Calculated properties

Tl2Ba2O3 in R-3m
functional: r2SCAN+rVV10
mean surface energy of the equilibrium morphology: 0.33 J/m^2
surface area fraction of the dominant form on the equilibrium crystal shape: 46 %
particle flatness (Wulff model): 2.12
equilibrium crystal shape (ECS) elongation: 1
sphericity of the Wulff shape: 0.79
energy of formation of a 5 nm nanocrystal: -1.844 eV atom⁻¹

rhombohedral Ti$_5$GeC$_2$N$_2$ in R$\bar{3}$m
functional: r2SCAN
mean surface energy of the equilibrium morphology: 1.52 J/m^2
surface area fraction of the dominant form on the equilibrium crystal shape: 97 %
particle flatness (Wulff model): 1
equilibrium crystal shape (ECS) elongation: 1.09
sphericity of the Wulff shape: 0.82
energy of formation of a 5 nm nanocrystal: -1.170 eV atom⁻¹

monoclinic In$_2$Zr$_2$Si$_3$Te in P2$_1$/m
functional: r2SCAN+rVV10
mean surface energy of the equilibrium morphology: 0.59 J/m^2
surface area fraction of the dominant form on the equilibrium crystal shape: 66 %
particle flatness (Wulff model): 3.78
equilibrium crystal shape (ECS) elongation: 1.09
sphericity of the Wulff shape: 0.68
energy of formation of a 5 nm nanocrystal: -0.437 eV atom⁻¹

rhombohedral Bi$_3$SnTi$_3$Cs in R$\bar{3}$m
functional: r2SCAN+rVV10
mean surface energy of the equilibrium morphology: 0.35 J/m^2
surface area fraction of the dominant form on the equilibrium crystal shape: 71 %
particle flatness (Wulff model): 4.56
equilibrium crystal shape (ECS) elongation: 1
sphericity of the Wulff shape: 0.62
energy of formation of a 5 nm nanocrystal: -0.292 eV atom⁻¹

orthorhombic Hf$_2$Si$_3$Te in Cmcm
functional: r2SCAN+rVV10
mean surface energy of the equilibrium morphology: 0.54 J/m^2
surface area fraction of the dominant form on the equilibrium crystal shape: 76 %
particle flatness (Wulff model): 6.29
equilibrium crystal shape (ECS) elongation: 1.09
sphericity of the Wulff shape: 0.55
energy of formation of a 5 nm nanocrystal: -0.561 eV atom⁻¹

tetragonal CoNdSi in P4/nmm
functional: r2SCAN+rVV10
mean surface energy of the equilibrium morphology: 1.17 J/m^2
surface area fraction of the dominant form on the equilibrium crystal shape: 50 %
particle flatness (Wulff model): 2.28
equilibrium crystal shape (ECS) elongation: 1
energy of formation of a 5 nm nanocrystal: -0.458 eV atom⁻¹

tetragonal SnCuNi$_4$CsS$_2$ in P4/mmm
functional: r2SCAN+rVV10
mean surface energy of the equilibrium morphology: 0.82 J/m^2
surface area fraction of the dominant form on the equilibrium crystal shape: 35 %
particle flatness (Wulff model): 1.84
equilibrium crystal shape (ECS) elongation: 1
sphericity of the Wulff shape: 0.89
energy of formation of a 5 nm nanocrystal: -0.387 eV atom⁻¹

cubic BiCs$_3$O$_3$ in P2$_1$3
functional: r2SCAN
mean surface energy of the equilibrium morphology: 0.23 J/m^2
particle flatness (Wulff model): 1
equilibrium crystal shape (ECS) elongation: 1
energy of formation of a 5 nm nanocrystal: -1.429 eV atom⁻¹

rhombohedral Zr$_6$ON$_6$ in R3m
functional: r2SCAN
mean surface energy of the equilibrium morphology: 0.84 J/m^2
surface area fraction of the dominant form on the equilibrium crystal shape: 58 %
particle flatness (Wulff model): 3.3
equilibrium crystal shape (ECS) elongation: 1
sphericity of the Wulff shape: 0.68
energy of formation of a 5 nm nanocrystal: -1.931 eV atom⁻¹

tetragonal SnSc$_4$Se$_3$ in I4/mmm
functional: PBEsol
mean surface energy of the equilibrium morphology: 0.55 J/m^2
surface area fraction of the dominant form on the equilibrium crystal shape: 69 %
particle flatness (Wulff model): 1
equilibrium crystal shape (ECS) elongation: 1.11
sphericity of the Wulff shape: 0.80
energy of formation of a 5 nm nanocrystal: -1.307 eV atom⁻¹

spinel In$_5$CuS$_8$
functional: r2SCAN+rVV10
mean surface energy of the equilibrium morphology: 0.51 J/m^2
surface area fraction of the dominant form on the equilibrium crystal shape: 77 %
particle flatness (Wulff model): 1
equilibrium crystal shape (ECS) elongation: 1
sphericity of the Wulff shape: 0.88
energy of formation of a 5 nm nanocrystal: -0.653 eV atom⁻¹

orthorhombic Ni$_2$FeTe in Cmcm
functional: r2SCAN
mean surface energy of the equilibrium morphology: 0.68 J/m^2
surface area fraction of the dominant form on the equilibrium crystal shape: 60 %
particle flatness (Wulff model): 3.13
equilibrium crystal shape (ECS) elongation: 1.02
sphericity of the Wulff shape: 0.74
energy of formation of a 5 nm nanocrystal: 0.032 eV atom⁻¹

cubic TiSrO$_3$ in Pm$\bar{3}$m
functional: r2SCAN+U+rVV10
mean surface energy of the equilibrium morphology: 1.51 J/m^2
surface area fraction of the dominant form on the equilibrium crystal shape: 46 %
particle flatness (Wulff model): 1
equilibrium crystal shape (ECS) elongation: 1
sphericity of the Wulff shape: 0.98
energy of formation of a 5 nm nanocrystal: -3.345 eV atom⁻¹

cubic Ti$_3$Zn$_2$O$_8$
functional: r2SCAN
remark: with most of the surface rearranged
mean surface energy of the equilibrium morphology: 0.76 J/m^2
surface area fraction of the dominant form on the equilibrium crystal shape: 99 %
particle flatness (Wulff model): 1
equilibrium crystal shape (ECS) elongation: 1
sphericity of the Wulff shape: 0.91
energy of formation of a 5 nm nanocrystal: -2.751 eV atom⁻¹

trigonal Th$_5$La$_2$Na$_2$ in P$\bar{3}$m1, face: (0 0 1)
functional: r2SCAN+rVV10
mean surface energy of the equilibrium morphology: 0.58 J/m^2
surface area fraction of the dominant form on the equilibrium crystal shape: 60 %
particle flatness (Wulff model): 3.13
equilibrium crystal shape (ECS) elongation: 1
sphericity of the Wulff shape: 0.73
energy of formation of a 5 nm nanocrystal: 0.226 eV atom⁻¹

tetragonal SrO$_2$ in I4/mmm
functional: r2SCAN
mean surface energy of the equilibrium morphology: 0.47 J/m^2
surface area fraction of the dominant form on the equilibrium crystal shape: 51 %
particle flatness (Wulff model): 1.96
equilibrium crystal shape (ECS) elongation: 1
sphericity of the Wulff shape: 0.76
energy of formation of a 5 nm nanocrystal: -2.023 eV atom⁻¹

tetragonal MoGd$_2$O$_6$ in I4$_1$/acd
functional: r2SCAN
mean surface energy of the equilibrium morphology: 0.72 J/m^2
surface area fraction of the dominant form on the equilibrium crystal shape: 86 %
particle flatness (Wulff model): 1.02
equilibrium crystal shape (ECS) elongation: 1
sphericity of the Wulff shape: 0.88
energy of formation of a 5 nm nanocrystal: -3.056 eV atom⁻¹

TiVC2 in R-3m
functional: r2SCAN
mean surface energy of the equilibrium morphology: 1.52 J/m^2
surface area fraction of the dominant form on the equilibrium crystal shape: 100 %
particle flatness (Wulff model): 1
equilibrium crystal shape (ECS) elongation: 1
sphericity of the Wulff shape: 0.81
energy of formation of a 5 nm nanocrystal: -0.635 eV atom⁻¹

trigonal Sc$_6$Sb$_3$N$_5$ in P$\bar{3}$m1
functional: r2SCAN
mean surface energy of the equilibrium morphology: 0.42 J/m^2
surface area fraction of the dominant form on the equilibrium crystal shape: 71 %
particle flatness (Wulff model): 4.74
equilibrium crystal shape (ECS) elongation: 1

TaW10Mo3As in P4/nmm
functional: r2SCAN
mean surface energy of the equilibrium morphology: 0.63 J/m^2
surface area fraction of the dominant form on the equilibrium crystal shape: 86 %
particle flatness (Wulff model): 12.02
equilibrium crystal shape (ECS) elongation: 1
sphericity of the Wulff shape: 0.40

triclinic Mn$_3$Na$_2$O$_7$ in P$\bar{1}$
functional: r2SCAN+U
mean surface energy of the equilibrium morphology: 0.92 J/m^2
surface area fraction of the dominant form on the equilibrium crystal shape: 32 %
particle flatness (Wulff model): 1.78
equilibrium crystal shape (ECS) elongation: 1.06
sphericity of the Wulff shape: 0.86
energy of formation of a 5 nm nanocrystal: -1.861 eV atom⁻¹

trigonal Sc$_{36}$NaAs$_{32}$Te$_8$ in P3m1
functional: r2SCAN+rVV10
mean surface energy of the equilibrium morphology: 0.42 J/m^2
surface area fraction of the dominant form on the equilibrium crystal shape: 66 %
particle flatness (Wulff model): 4.29
equilibrium crystal shape (ECS) elongation: 1
sphericity of the Wulff shape: 0.62
energy of formation of a 5 nm nanocrystal: -1.415 eV atom⁻¹

tetragonal Cu$_{26}$Na$_3$ in P4/mmm
functional: r2SCAN+rVV10
mean surface energy of the equilibrium morphology: 0.64 J/m^2
surface area fraction of the dominant form on the equilibrium crystal shape: 71 %
particle flatness (Wulff model): 4.83
equilibrium crystal shape (ECS) elongation: 1
sphericity of the Wulff shape: 0.63
energy of formation of a 5 nm nanocrystal: 0.159 eV atom⁻¹

rock-salt NbC
functional: r2SCAN
mean surface energy of the equilibrium morphology: 1.54 J/m^2
surface area fraction of the dominant form on the equilibrium crystal shape: 100 %
particle flatness (Wulff model): 1
equilibrium crystal shape (ECS) elongation: 1
energy of formation of a 5 nm nanocrystal: -0.475 eV atom⁻¹
measured: mean surface energy = 2.35 J/m²